DFT results

| Compound | Symmetry | Theory | Remark | Enthalpy of formation [eV/atom] | measured |
|---|---|---|---|---|---|
| rhombohedral Al4C3 | R-3m | PET-OMAD-S+D3(BJ) (machine-learned potential) | - | -0.09 | formation enthalpy -51.6 kcal/mol (298 K) |
| t-HfO2 | - | AM05 | doubtful: it includes the strain energy of another functional's geometry | -3.54 | HfO2 (phase not stated): formation enthalpy -271.5 kcal/mol (298 K) |
| Y2LuScO6 | R3, rhombohedral | r2SCAN meta-GGA | - | -3.80 | - |
| PbSb2O6 | P-31m, trigonal | r2SCAN meta-GGA | - | -1.63 | - |
| SnCa2ZnHf4O12 | Immm, orthorhombic | SevenNet-l3i5 (machine-learned potential) | - | -2.96 | - |
| Rb4Cl3F | Pm-3m, cubic | PBE+D3 | - | -2.40 | - |
| LaY2LuO6 | P3m1, trigonal | r2SCAN meta-GGA | doubtful: it includes the strain energy of another functional's geometry | -3.74 | - |
| Sr2ZrRuO6 | I4/m | DFT (PBEsol) | - | -2.67 | - |